PET-MAD-S 1.6 (machine-learned potential) run on ordered Cd0.5Hg0.5S0.5Se0.5 in P3m1 finished: bulk modulus = 52 GPa
rigid-ion Morse (force field) run on ZnMgSiO4 in C2/m finished: bulk modulus = 116 GPa
GGA-PBE run on AlSb in F-43m finished: bulk modulus = 50 GPa [experiment: bulk modulus 58.2 GPa (zincblende)]
SevenNet-0 (machine-learned potential) run on AgLi3C2O6 in P1 finished: bulk modulus = 36 GPa